DFT results

the RPA on the rivals' mixture (on r2SCAN's orbitals) predicts that CaTaN₂ [R3̄m, #166] has an E_RPA(compound) − E_RPA(competing phases) of 21 meV atom⁻¹.

the RPA on the rivals' mixture (on r2SCAN's orbitals) predicts that Y₃BiSe₂ [P3̄m1, #164] has an E_RPA(compound) − E_RPA(competing phases) of 12 meV atom⁻¹.